DFT results

Calculations on ZrBrCl in R3m with r2SCAN+rVV10 with independent particles and HSE06's gap yield a high-frequency dielectric constant ε_∞ in the independent-particle approximation of 8.55, a polarization anisotropy of the absorption onset of 0.11 eV and an absorption coefficient at 589 nm of 16.79 per μm.
With r2SCAN meta-GGA, we obtain for tetragonal potassium copper sulfide KCu4S3 in P4/mmm, no. 123 (wavelength: 2480, thickness: 10) a lowest of the three principal plasma energies of 1.23 eV, a second-largest principal plasma energy ħω_p as a fraction of the largest of 1, a transparency bandwidth above the lowest plasmon energy of 0.24 eV, a reflectance at 2480 nm of 84 %, a plasmonic quality factor −ε_1/ε_2 at 2480 nm of 1.98 and a perceptual lightness L* of 51.
With r2SCAN, of the electrons alone, at long wavelengths, we obtain for NaYTiO4 in Pnma a RI of 2.107 and an optical anisotropy Δn of 0.179.
Calculations on tetragonal lithium thallium sulfide LiTlS2 in I4/mcm, no. 140 with r2SCAN meta-GGA yield a theoretical density of 5.25 g/cm³ and an E_coh per atom of 2.94 eV atom⁻¹.
Calculations on cubic rhodium beryllium silicide Rh2BeSi in Fm-3m, no. 225 with r2SCAN meta-GGA yield a magnetic moment of 0.00 μB per atom.
With GW (G₀W₀@r2SCAN), we obtain for monoclinic NbH3As2O9 in Cc, no. 9 (start: r²SCAN) a theoretical band gap of 6.11 eV.
With r2SCAN+rVV10, we obtain for tetragonal GaZr2GeTe2 in P-4m2, no. 115 a magnetic moment of 0.00 μB per atom.
Calculations on tetragonal Ac2PtHg2Tl2In4 in P4/mmm, no. 123 with r2SCAN meta-GGA yield a theoretical density of 10.64 g/cm³, an energy relative to the most stable decomposition products of 49 meV atom⁻¹, an E_coh per atom of 2.98 eV atom⁻¹ and a D(E_F) of 0.47 per eV per atom.
With G₀W₀@r2SCAN, we obtain for cubic sodium lutetium germanide NaLuGe in F-43m, no. 216 a minimum direct band gap E_g (G0W0 on r2SCAN) of 1.26 eV and a direct QP gap minus fundamental QP gap (G_0W_0 from r2SCAN) of 0.00 eV.
With r2SCAN meta-GGA, we obtain for rhombohedral strontium lanthanum titanium oxide Sr2La4Ti5O18 in R-3, no. 148 a theoretical density of 5.92 g/cm³ and an E_coh per atom of 6.82 eV atom⁻¹.
With r2SCAN, static, by perturbation theory, we obtain for PbClF in P-6m2 a powder-averaged static SHG coefficient of 5.29 pm/V and a maximum static SHG coefficient for parallel polarizations of 7.66 pm/V.
Calculations on rhombohedral nickel platinum telluride NiPtTe2 in R3m, no. 160 with r2SCAN+rVV10 yield a volume of 21.4 Å3/atom.
With HSE06 hybrid DFT, we obtain for rock-salt cobaltous oxide in Fm-3m, no. 225 a heat of formation of -1.46 eV atom⁻¹. As measured, CoO (Fm-3m) has a formation enthalpy of -239.3 kJ/mol (cubic, 298 K).
Calculations on orthorhombic Tl2P2S6 in Immm, no. 71 with HSE06 hybrid DFT yield a theoretical min. direct gap of 2.66 eV.
With HSE06 hybrid DFT, we obtain for hexagonal CsSb4O6Cl in P6/mmm, no. 191 a theoretical band gap of 3.93 eV.
Calculations on tetragonal LuTaCN in P4/nmm, no. 129 with DFT-LDA yield a theoretical density of 13.73 g/cm³ and a D(E_F) of 0.25 per eV per atom.
With r2SCAN, of the electrons alone, at long wavelengths, we obtain for orthorhombic lithium copper sulfide LiCuS in Cmcm, no. 63 an optical anisotropy Δn of 0.252 and a RI of 2.714.
With r2SCAN+rVV10, we obtain for monoclinic strontium tin selenide SrSnSe2 in C2/c, no. 15 a heat of formation of -1.40 eV atom⁻¹.
Calculations on Tl2Al2Sb2O7 in P-3m1 with DD-r2SCANH with spin-orbit coupling yield a DD-r²SCANH E_g(min. direct) − E_g(fundamental) of 0.15 eV.
With r2SCAN meta-GGA, we obtain for orthorhombic Mg3Cu2Sn3 intermetallic in Cmmm, no. 65 a magnetic moment of 0.00 μB per atom.
With DFT (PBEsol), we obtain for hexagonal titanium cobalt germanide TiCoGe in P-62m, no. 189 a theoretical density of 7.49 g/cm³ and a D(E_F) of 0.76 per eV per atom.
Calculations on triclinic strontium calcium tin sulfide Sr3Ca2SnS6 in P1, no. 1 with HSE06 hybrid DFT yield a theoretical band gap of 2.47 eV.
Calculations on rhombohedral disodium hexachloropalladate (Na2PdCl6) in R-3, no. 148 with r2SCAN+rVV10 yield a theoretical density of 2.95 g/cm³, an energy relative to the most stable decomposition products of 21 meV atom⁻¹ and an E_coh per atom of 2.92 eV atom⁻¹.
With r2SCAN meta-GGA, we obtain for tetragonal platinum germanide Pt2Ge in I4/mmm, no. 139 a heat of formation of -0.43 eV atom⁻¹.